Within LDA+U, Sr2ZrMnO6 (Fm-3m) (remark: not the ground state) is found to have a net magnetization of 0.30 μ_B/atom.
Within N12-SX, a (110)-oriented surface of tetragonal Cd2OTe (I-42d, tetragonal) (d_slab = 6.1 Å) is found to have a calculated lowest direct bandgap of 1.853 eV.
Within GGA-PBEsol, a (100)-oriented surface of tetragonal Ni8Hf (I4/mmm, tetragonal) (d_slab = 7.6 Å) is found to have a DOS near E_F (about ±0.2 eV) of 1.628 states/eV per atom, a DOS spin polarization near E_F of -61.50 % and a highest spin moment of any atom of 0.643 μB.
monoclinic Po6Bi2As4Se3 (C2/m, monoclinic) was studied in rev-vdW-DF2, where its energy of mixing ΔE_mix (reference states: Po2As2Se and Po2Bi2Se, both in space group R-3m) equals 18.71 meV per atom.
Within r²SCAN, Zn substituting for Ru (ZnRu) in B2 RuSi (1 in every 16 substituted) is found to have a substitutional energy of 3.46 eV.
monoclinic AuPd3V4Ti8 (Cm, monoclinic) was studied in r²SCAN, where its DOS near E_F (about ±0.4 eV) equals 0.963 states/eV per atom and its energy of mixing ΔE_mix (reference states: Ti2VAu and Ti2VPd, both in space group Ama2) equals -1.032 meV per atom.
monoclinic NiBaSi2 (P2_1/m, monoclinic) was studied in PBEsol+DMFT, where its largest screened d-shell local moment in the paramagnetic phase equals 0.057 μB, its max. instantaneous d moment equals 0.982 μB and its quasiparticle mass renormalization equals 1.092.
A (110)-oriented surface of cubic Ru2HfGe (Fm-3m, cubic) (d_slab = 8.8 Å) was studied in HSE12s, where its DOS near E_F (about ±0.2 eV) equals 0.302 states/eV per atom.
In experiments on Ga2S3 (Cc), the band gap is 2.8 eV. Within LDA, tetragonal Ga2S3 (I4_1md, tetragonal) is found to have a calculated band-gap energy of 2.56 eV.
C substituting for N (CN) (site 1 of 5) in monoclinic Al3Ga3N5P (Cm, monoclinic) (1 in every 15 substituted) was studied in HSE (remark: doubtful: it includes the strain energy of another functional's geometry), where its substitutional energy equals 2.19 eV.
Zr4CN3 (P-1) was studied in HSE, where its DOS near E_F (about ±0.4 eV) equals 0.245 states/eV per atom.
Within Stillinger-Weber (force field), a (010)-oriented surface of monoclinic Zn4CdSe2Te3 (Cm, monoclinic) (d_slab = 8.5 Å) is found to have a surface energy per unit area of 0.76 J/m2.